Calculated properties

We ran r2SCAN+rVV10 on ScAgPo2 (P-3m1, #164) and found that its scandium phonon band centre is 158 cm^-1, its silver phonon band centre is 63 cm^-1 and its polonium phonon band centre is 74 cm^-1.

We ran r2SCAN+rVV10 on MgCdSe2 (Pc) and found that its magnesium phonon band centre is 237 cm^-1, its cadmium phonon band centre is 98 cm^-1 and its selenium phonon band centre is 138 cm^-1.

When SrPt(BO3)2 (R-3, #148) is calculated with r2SCAN meta-GGA, the strontium phonon band centre is 135 cm^-1, the platinum phonon band centre is 201 cm^-1, the boron phonon band centre is 890 cm^-1 and the oxygen phonon band centre is 526 cm^-1.

We ran r2SCAN+rVV10 on Ba3PtS2 (Immm, #71) and found that its barium phonon band centre is 86 cm^-1, its platinum phonon band centre is 58 cm^-1 and its sulfur phonon band centre is 178 cm^-1.

We ran r2SCAN meta-GGA on La2TiS5 (Pnma, #62) and found that its lanthanum phonon band centre is 115 cm^-1, its titanium phonon band centre is 213 cm^-1 and its sulfur phonon band centre is 230 cm^-1.

We ran r2SCAN meta-GGA on La2Sn2O7 (Fd-3m) and found that its lanthanum phonon band centre is 137 cm^-1, its tin phonon band centre is 210 cm^-1 and its oxygen phonon band centre is 410 cm^-1.

We ran r2SCAN+rVV10 on GaSiAsSe (P3m1, #156) and found that its gallium phonon band centre is 176 cm^-1, its silicon phonon band centre is 334 cm^-1, its arsenic phonon band centre is 166 cm^-1 and its selenium phonon band centre is 157 cm^-1.

We ran r2SCAN meta-GGA on BeZnGe2As4 (I-4, #82) and found that its beryllium phonon band centre is 460 cm^-1, its zinc phonon band centre is 161 cm^-1, its germanium phonon band centre is 195 cm^-1 and its arsenic phonon band centre is 183 cm^-1.

When fluornatrocoulsellite (Na3CaMg3AlF14) is calculated with r2SCAN meta-GGA, the sodium phonon band centre is 172 cm^-1, the calcium phonon band centre is 210 cm^-1, the magnesium phonon band centre is 363 cm^-1, the aluminum phonon band centre is 470 cm^-1 and the fluorine phonon band centre is 302 cm^-1.

When HfP2S6 (R3, #146) is calculated with r2SCAN+rVV10, the hafnium phonon band centre is 115 cm^-1, the phosphorus phonon band centre is 414 cm^-1 and the sulfur phonon band centre is 252 cm^-1.

We ran r2SCAN meta-GGA on Mn6Ni16Si7 (Fm-3m) and found that its manganese phonon band centre is 159 cm^-1, its nickel phonon band centre is 212 cm^-1 and its silicon phonon band centre is 333 cm^-1.

We ran r2SCAN+rVV10 on SrSb (P-62m) and found that its strontium phonon band centre is 106 cm^-1 and its antimony phonon band centre is 96 cm^-1.

We ran r2SCAN+rVV10 on Sr3AlP3 (Pnma, #62) and found that its strontium phonon band centre is 117 cm^-1, its aluminum phonon band centre is 272 cm^-1 and its phosphorus phonon band centre is 233 cm^-1.

When Zr3Al4C6 (R-3m, #166) is calculated with r2SCAN meta-GGA, the zirconium phonon band centre is 208 cm^-1, the aluminum phonon band centre is 363 cm^-1 and the carbon phonon band centre is 575 cm^-1.

When Mg2GaVO6 (R3) is calculated with r2SCAN meta-GGA, the magnesium phonon band centre is 335 cm^-1, the gallium phonon band centre is 209 cm^-1, the vanadium phonon band centre is 358 cm^-1 and the oxygen phonon band centre is 460 cm^-1.

We ran r2SCAN meta-GGA on AgCr2Se4 (Fd-3m, #227) and found that its silver phonon band centre is 100 cm^-1, its chromium phonon band centre is 200 cm^-1 and its selenium phonon band centre is 151 cm^-1.

When murdochite-type Ni6MnO8 (Fm-3m) is calculated with r2SCAN+U, the nickel phonon band centre is 227 cm^-1, the manganese phonon band centre is 354 cm^-1 and the oxygen phonon band centre is 447 cm^-1.

We ran r2SCAN+rVV10 on elpasolite Cs2LiYCl6 and found that its cesium phonon band centre is 55 cm^-1, its lithium phonon band centre is 219 cm^-1, its yttrium phonon band centre is 160 cm^-1 and its chlorine phonon band centre is 145 cm^-1.

We ran r2SCAN meta-GGA on Nd3WO6(BO3) (P63, #173) and found that its neodymium phonon band centre is 142 cm^-1, its tungsten phonon band centre is 199 cm^-1, its boron phonon band centre is 909 cm^-1 and its oxygen phonon band centre is 454 cm^-1.

When Cd(CH4N2S)2(SCN)2 (P-1, #2) is calculated with r2SCAN+rVV10, the cadmium phonon band centre is 95 cm^-1, the carbon phonon band centre is 829 cm^-1, the nitrogen phonon band centre is 621 cm^-1, the hydrogen phonon band centre is 1687 cm^-1 and the sulfur phonon band centre is 240 cm^-1.

We ran r2SCAN+rVV10 on ordered Mg0.25Hg0.75S (P-43m, #215) and found that its magnesium phonon band centre is 255 cm^-1, its mercury phonon band centre is 55 cm^-1 and its sulfur phonon band centre is 241 cm^-1.

When BaMnAlF7 (C2/c, #15) is calculated with r2SCAN+U, the barium phonon band centre is 95 cm^-1, the manganese phonon band centre is 189 cm^-1, the aluminum phonon band centre is 465 cm^-1 and the fluorine phonon band centre is 301 cm^-1.

When PdGeSe3 (C2/m, #12) is calculated with r2SCAN+rVV10, the palladium phonon band centre is 148 cm^-1, the germanium phonon band centre is 200 cm^-1 and the selenium phonon band centre is 157 cm^-1.

We ran r2SCAN meta-GGA on HoNi4P2 (P42/mnm) and found that its holmium phonon band centre is 123 cm^-1, its nickel phonon band centre is 187 cm^-1 and its phosphorus phonon band centre is 316 cm^-1.

When MgCo2SbO6 (R3, #146) is calculated with r2SCAN+U, the magnesium phonon band centre is 318 cm^-1, the cobalt phonon band centre is 272 cm^-1, the antimony phonon band centre is 242 cm^-1 and the oxygen phonon band centre is 482 cm^-1.

When MnPSe3 (C2/m, #12) is calculated with r2SCAN+rVV10, the manganese phonon band centre is 130 cm^-1, the phosphorus phonon band centre is 378 cm^-1 and the selenium phonon band centre is 140 cm^-1.

We ran r2SCAN meta-GGA on Cd2P3I (C2/c, #15) and found that its cadmium phonon band centre is 89 cm^-1, its phosphorus phonon band centre is 304 cm^-1 and its iodine phonon band centre is 74 cm^-1.

We ran r2SCAN meta-GGA on Nd2RhSi3 (P6/mmm, #191) and found that its neodymium phonon band centre is 106 cm^-1, its rhodium phonon band centre is 140 cm^-1 and its silicon phonon band centre is 287 cm^-1.

When Rh2O3(II)-type Fe2O3 (Pbcn, #60) is calculated with r2SCAN+U, the iron phonon band centre is 241 cm^-1 and the oxygen phonon band centre is 438 cm^-1.

We ran r2SCAN meta-GGA on BaLaGaO4 (P212121, #19) and found that its barium phonon band centre is 99 cm^-1, its lanthanum phonon band centre is 137 cm^-1, its gallium phonon band centre is 256 cm^-1 and its oxygen phonon band centre is 366 cm^-1.

We ran r2SCAN meta-GGA on Zr2Ni21B6 (Fm-3m, #225) and found that its zirconium phonon band centre is 173 cm^-1, its nickel phonon band centre is 213 cm^-1 and its boron phonon band centre is 495 cm^-1.

When Lu4Zr3O12 (P-1, #2) is calculated with r2SCAN meta-GGA, the lutetium phonon band centre is 137 cm^-1, the zirconium phonon band centre is 227 cm^-1 and the oxygen phonon band centre is 432 cm^-1.